DFT results

Ag2Au2TeSe [Cmm2]
functional: vdW-DF3-opt1
formation enthalpy: 0.02 eV atom⁻¹

intermetallic Ta3Ni [Pm-3n]
functional: MS-B86bl
electronic DOS in a window of about ±0.2 eV centered on the Fermi energy: 0.963 states/eV per atom